Calculated properties

crystal & space group & system & functional & result \\
\hline
zincblende GaAs & F-43m, #216 & substitutional hydrogen on the arsenic site (H_As), relaxed off-site H configuration, +2 charge state & r2SCAN meta-GGA & distance from H to Ga (the nearest Ga among the neighbors of H and of its starting site) 1.62 Å; distance from H to Ga (the 2nd to 4th nearest Ga among the neighbors of H and of its starting site) 3.23 Å \\
alpha-Ga2O3 & - & interstitial hydrogen (H_i), net charge +1 e & HSE06 hybrid DFT & distance from H to Ga (the 2nd nearest Ga) 2.20 Å; stretching force constant between H and Ga (the 2nd nearest Ga) 3.2 eV/Å²; distance from H to O (the 3rd nearest O) 2.26 Å; stretching force constant between H and O (the 3rd nearest O) -0.5 eV/Å²; distance from H to Ga (the 3rd nearest Ga) 2.37 Å; stretching force constant between H and Ga (the 3rd nearest Ga) 2.0 eV/Å² \\